First-principles data

RPBE-D3//r2SCAN+rVV10 run on HfCp2Me2 adsorbed on hydroxylated anatase TiO2(001), with 4.7 terminal OH per nm², molecular adsorption, coverage 0.78 nm⁻² (remark: not checked against measurements; the real surface's reconstruction is left out) finished: E_ads (negative for stable adsorption) = -0.92 eV